formula  symmetry  method  result
Y2ZrCu6  P6/mmm  DFT-r2SCAN  nearest-neighbour spacing d(Cu–Cu) 2.40 Å; NN Zr–Cu separation 2.93 Å; NN Y–Cu separation 2.96 Å
Li2PuZr2Se6  C2/m, #12  DFT-r2SCAN  NN Li–Se separation 2.71 Å; NN Zr–Se separation 2.71 Å; NN Pu–Se separation 2.89 Å